DFT results

Ti₃TaNb₂C₆ in P2/m; AM05; electronic DOS in a window of about ±0.4 eV centered on the Fermi energy 0.302 states/eV per atom
BaPtZnGa in R3m, neutral Ba vacancy, 32-atom cell; GGA-PBEsol (remark: doubtful); electronic DOS in a window of about ±0.4 eV centered on the Fermi energy 0.455 states/eV per atom
Sn₃Si₅ in R3m, neutral point defect V_Si (site 3 of 5), 32-atom simulation cell; r2SCAN+rVV10; electronic DOS in a window of about ±0.4 eV centered on the Fermi energy 0.068 states/eV per atom
AlB2-type TaB2 in P6/mmm; GGA-PBEsol; electronic DOS in a window of about ±0.4 eV centered on the Fermi energy 0.308 states/eV per atom
LiFe2ZnAs2 in P4mm; r²SCAN; electronic DOS in a window of about ±0.4 eV centered on the Fermi energy 0.542 states/eV per atom
Ti₂HfCN₂ in Imm2; r2SCAN+rVV10; electronic DOS in a window of about ±0.4 eV centered on the Fermi energy 0.337 states/eV per atom
W₂MoN₃ in P1; GGA-PBEsol; electronic DOS in a window of about ±0.4 eV centered on the Fermi energy 0.542 states/eV per atom
TaWS₃Te in P3m1, point defect N_S (site 3 of 3), 16.7% N-doped; SCAN; electronic DOS in a window of about ±0.4 eV centered on the Fermi energy 0.293 states/eV per atom
W2MoSi6 in Fmmm, neutral Mo-on-Si antisite (next to 3 Mo, 5 Si and 2 W), 27-atom cell; GGA-PBE (remark: doubtful); electronic DOS in a window of about ±0.4 eV centered on the Fermi energy 0.332 states/eV per atom
TiTe2 in C2/m; r2SCAN+rVV10; electronic DOS in a window of about ±0.4 eV centered on the Fermi energy 0.412 states/eV per atom
TaNbN in Cm, point defect C_N (site 2 of 2), 16.7% C-doped; LDA (remark: doubtful: the average over energy may be far from the value at the Fermi level itself, and can even change the other way); electronic DOS in a window of about ±0.4 eV centered on the Fermi energy 0.358 states/eV per atom
PbCdTe₂ in R-3m, point defect I_Te, substituted fraction x = 1/14; GGA-PBE (remark: doubtful); electronic DOS in a window of about ±0.4 eV centered on the Fermi energy 0.155 states/eV per atom
TaW₂Si₆ in C2/m, point defect Hf_Ta, substituted fraction x = 1/5; rVV10; electronic DOS in a window of about ±0.4 eV centered on the Fermi energy 0.226 states/eV per atom
A15 Nb₃Ga, neutral point defect V_Nb, 32-atom simulation cell; r²SCAN; electronic DOS in a window of about ±0.4 eV centered on the Fermi energy 1.047 states/eV per atom
CoNiAl₂ in Fm-3m, point defect Fe_Co, substituted fraction x = 1/8; r²SCAN; electronic DOS in a window of about ±0.4 eV centered on the Fermi energy 0.269 states/eV per atom; near-EF spin polarization 22.82 %; net μ_spin per cell 9.45 μB; highest spin moment of any atom 1.111 μB
HfTaN2 in P-6; GGA-PBE; electronic DOS in a window of about ±0.4 eV centered on the Fermi energy 0.366 states/eV per atom
TaWMoN₃ in P3m1; optB88-vdW; electronic DOS in a window of about ±0.4 eV centered on the Fermi energy 0.477 states/eV per atom
InBP₂ in P3m1; r2SCAN+D3(BJ); electronic DOS in a window of about ±0.4 eV centered on the Fermi energy 0.078 states/eV per atom
B1 zirconium carbide, point defect Ta_Zr, 25% Ta-doped; r²SCAN; electronic DOS in a window of about ±0.4 eV centered on the Fermi energy 0.193 states/eV per atom
NbSiC2 in P63mc, N substituting for C (next to 1 Nb and 3 Si), 1 in 16; GGA-PBE; electronic DOS in a window of about ±0.4 eV centered on the Fermi energy 0.451 states/eV per atom
SiGe₄C in Cm; AM05; electronic DOS in a window of about ±0.4 eV centered on the Fermi energy 0.257 states/eV per atom
PtNiGeSi in Pm, point defect Co_Pt (next to 2 Ge, 2 Ni, 2 Pt and 4 Si), substituted fraction x = 1/8; r²SCAN; electronic DOS in a window of about ±0.4 eV centered on the Fermi energy 0.316 states/eV per atom
Ta₃WMo₃ in R3m, point defect Sc_Ta (site 3 of 3), biaxial ε∥ = -2.25% on (0001), doping level 1/12; GGA-PBEsol; electronic DOS in a window of about ±0.4 eV centered on the Fermi energy 0.559 states/eV per atom
2H-TaS2 in P63/mmc, Cl substituting for S, 25% Cl; LDA (remark: doubtful); electronic DOS in a window of about ±0.4 eV centered on the Fermi energy 0.355 states/eV per atom
orthorhombic platinum silicide in Pnma, neutral point defect Siᵢ, 32-atom simulation cell; LDA; electronic DOS in a window of about ±0.4 eV centered on the Fermi energy 0.331 states/eV per atom
V2CN in P4/mmm, P substituting for C, 1 in 8; r²SCAN; electronic DOS in a window of about ±0.4 eV centered on the Fermi energy 0.658 states/eV per atom
TiNiSi in P4/nmm, vanadium replacing Ti, 25% V-doped; TPSS; electronic DOS in a window of about ±0.4 eV centered on the Fermi energy 0.711 states/eV per atom
CSi₄ in C2/m; r²SCAN; electronic DOS in a window of about ±0.4 eV centered on the Fermi energy 0.070 states/eV per atom
MgCu₄Sn in F-43m, neutral point defect V_Mg, 24-atom simulation cell; WC; electronic DOS in a window of about ±0.4 eV centered on the Fermi energy 0.327 states/eV per atom
Nb₃WC₄ in Pm-3m; LDA; electronic DOS in a window of about ±0.4 eV centered on the Fermi energy 0.398 states/eV per atom
Ba₂TiTaO₆ in P4/mmm; r²SCAN; electronic DOS in a window of about ±0.4 eV centered on the Fermi energy 0.231 states/eV per atom
L12 AuCu₃ in Pm-3m; GGA-PBE; electronic DOS in a window of about ±0.4 eV centered on the Fermi energy 0.304 states/eV per atom